{"compound": "Ba2AgIO6", "space_group": "Fm-3m", "method": "r²SCAN", "net magnetic moment μ [μB/atom]": 0.00}